cubic Sm₂Hf₂O₇ (Fd3̄m) was studied in r2SCAN, where its formation energy equals -3.8 eV/atom. Within r2SCAN, orthorhombic Ta₂NbB₂ (Cmmm) is found to have a formation energy of -0.7 eV/atom. orthorhombic ordered SnAs₁.₅P₀.₅ (Imm2) was studied in HSE06, where its formation energy equals 0.0 eV/atom. cubic LiVFeGe (F4̄3m) was studied in r2SCAN, where its formation energy equals -0.2 eV/atom. Within r2SCAN, orthorhombic zinc tantalate is found to have a formation energy of -2.8 eV/atom. tetragonal Mg₂Si₅As₈ (P4̄) was studied in r2SCAN, where its formation energy equals -0.1 eV/atom. Within optB86b-vdW, rhombohedral Pt₂IrSe₄ (R3̄m) is found to have a formation energy of -0.3 eV/atom. tetragonal BaAu₂Bi₂ (I4/mmm) was studied in r2SCAN+rVV10, where its formation energy equals -0.5 eV/atom. orthorhombic Ca₅Ga₂Sb₆ (Pbam) was studied in r2SCAN, where its formation energy equals -0.9 eV/atom. Within PBEsol, rhombohedral K₂C₈(BH₄) (R3m) is found to have a formation energy of -0.2 eV/atom. monoclinic Zn₃NiO₄ (Cm) was studied in r2SCAN+U, where its formation energy equals -1.5 eV/atom. MgGaAlO4 (Imma) was studied in r2SCAN, where its formation energy equals -2.8 eV/atom. orthorhombic NbWC₂ (Pmm2) was studied in r2SCAN, where its formation energy equals -0.2 eV/atom. Within r2SCAN, monoclinic LaPd₃Au₉ (C2/m) is found to have a formation energy of -0.3 eV/atom. ScCuZnP2 (P3m1) was studied in HSE06, where its formation energy equals -0.8 eV/atom. Within HSE06+D3, HfSnSe4 (P2/m) is found to have a formation energy of -0.9 eV/atom. Within r2SCAN, orthorhombic LiScSi (Pnma) is found to have a formation energy of -0.6 eV/atom. tetragonal HgAl₂GeAs₄ (I4̄2m) was studied in r2SCAN+rVV10, where its formation energy equals -0.3 eV/atom. trigonal KZr₂Ni₂Bi₂Sb (P3m1) was studied in r2SCAN, where its formation energy equals -0.6 eV/atom. TlIn2S4 (Fd-3m) was studied in r2SCAN, where its formation energy equals -0.6 eV/atom. Within r2SCAN+rVV10, rhombohedral Rb₂KAg₃P₂ (R3̄m) is found to have a formation energy of -0.4 eV/atom. monoclinic NaGeTe₂ (P2/c) was studied in r2SCAN+rVV10, where its formation energy equals -0.5 eV/atom. Within r2SCAN, cubic PdSbAs (P2₁3) is found to have a formation energy of -0.3 eV/atom. Within r2SCAN, tetragonal CaLaSe₂ (P4/mmm) is found to have a formation energy of -2.2 eV/atom. V2WRe (P4/mmm) was studied in r2SCAN, where its formation energy equals -0.3 eV/atom. tetragonal KVCl₆ (I4̄) was studied in r2SCAN+rVV10, where its formation energy equals -1.5 eV/atom. Within r2SCAN, monoclinic Na₂PbNiO₄ (C2/c) is found to have a formation energy of -1.4 eV/atom. tetragonal dititanium carbide (P4₂/mnm) was studied in r2SCAN, where its formation energy equals -0.7 eV/atom. Within r2SCAN, orthorhombic chromium tetraboride (Immm) is found to have a formation energy of -0.3 eV/atom. triclinic In₅SnSb₃Te (P1) was studied in r2SCAN+rVV10, where its formation energy equals -0.2 eV/atom. rhombohedral tantalum carbosulfide (R3̄m) was studied in LDA, where its formation energy equals -1.0 eV/atom. Within r2SCAN, monoclinic CsTiO(NO₃)₃ (P2₁) is found to have a formation energy of -1.1 eV/atom.